DFT results

WC gives VB₂ (space group R3̄m, rhombohedral) (+1.6% uniaxial strain along [0001]) a density of states N(E) averaged over approximately EF ± 0.2 eV of 0.206 states/eV per atom.

v2-sregTM gives CuNiCaLa (space group Amm2, orthorhombic) a density of states N(E) averaged over approximately EF ± 0.2 eV of 0.769 states/eV per atom.

r²SCAN gives CrNi3Zn2 (space group P4/mmm) (on the lattice of MoNi3Zn2) a density of states N(E) averaged over approximately EF ± 0.2 eV of 0.724 states/eV per atom.

LDA predicts that Ag₈Pt (space group I4/mmm, tetragonal) has a density of states N(E) averaged over approximately EF ± 0.2 eV of 0.253 states/eV per atom.

TPSS gives Cu₄S₃O (space group I4̄2m, tetragonal) (at 2.5 GPa) a density of states N(E) averaged over approximately EF ± 0.2 eV of 0.419 states/eV per atom.

When unstrained Mn3Ge (D0_22, I4/mmm) is measured, the ordered moment is 1.7 μB (for Mn, 298 K, composition Mn3.4Ge, site II, alternative solution). LDA gives Mn₃Ge (space group I4/mmm, tetragonal) (+0.5% biaxial strain in the (100) plane) (remark: not the ground state) a density of states N(E) averaged over approximately EF ± 0.2 eV of 1.105 states/eV per atom, an avg. Fermi velocity vF of 2.133 10⁵ m/s, a spin polarisation in the vicinity of the Fermi level of 9.00 % and a largest local spin magnetic moment μ_spin of 1.479 μ_B.

LDA (VWN) gives Ga₂NiRhLa (space group I4̄m2, tetragonal) (on the lattice of SrRhNiGa2) a density of states N(E) averaged over approximately EF ± 0.2 eV of 0.702 states/eV per atom.

HSE12s gives Ga₂NiZr₆ (space group P6̄2m, hexagonal) (at 6 GPa) (remark: doubtful: the k-mesh, or the interpolation on it, may be too coarse) a density of states N(E) averaged over approximately EF ± 0.2 eV of 0.923 states/eV per atom.

LDA predicts that NiBaPF (space group P4/nmm, tetragonal) (+1.6% biaxial strain in the (001) plane) has a density of states N(E) averaged over approximately EF ± 0.2 eV of 0.411 states/eV per atom.

MS-B86bl predicts that NbTi₂N₃ (space group Immm, orthorhombic) has a density of states N(E) averaged over approximately EF ± 0.2 eV of 0.401 states/eV per atom.

AM05 predicts that SnPb6Si (space group P3m1) has a density of states N(E) averaged over approximately EF ± 0.2 eV of 0.355 states/eV per atom.

r²SCAN gives SbB₃P₂As₂ (space group P3m1, trigonal) a density of states N(E) averaged over approximately EF ± 0.2 eV of 0.111 states/eV per atom.

WC gives ordered In₀.₅Ga₀.₅Bi (space group P4̄m2, tetragonal) a density of states N(E) averaged over approximately EF ± 0.2 eV of 0.131 states/eV per atom.

r²SCAN predicts that CuRh₂Zr (space group Fm3̄m, cubic) (on the lattice of NbRh2Cu) has a density of states N(E) averaged over approximately EF ± 0.2 eV of 0.825 states/eV per atom, an avg. Fermi velocity vF of 2.895 10⁵ m/s, a direction-averaged Drude plasma frequency of 4.398 eV and a direction-averaged ρλ of 10.48 10⁻¹⁶ Ω m².

HSE06 gives HfTiMoPd (space group F-43m) (on the lattice of HfTiMoCu) a density of states N(E) averaged over approximately EF ± 0.2 eV of 0.308 states/eV per atom and an avg. Fermi velocity vF of 4.758 10⁵ m/s.

LDA gives Cr₄C₅ (space group I4/m, tetragonal) a density of states N(E) averaged over approximately EF ± 0.2 eV of 0.831 states/eV per atom.